{"formula": "Cd2SeTe", "sg": "Cm", "case": "neutral Te vacancy defect (site 2 of 2), 32-atom supercell, referenced to the pure elements", "xc": "mBEEF", "remark": "doubtful: it includes the strain energy of another functional's geometry", "E_form [eV]": 2.34}
{"formula": "Zn3S2Te", "sg": "R3m", "case": "neutral Te vacancy defect, 24-atom supercell, referenced to the pure elements", "xc": "GGA-PBEsol", "E_form [eV]": 2.15}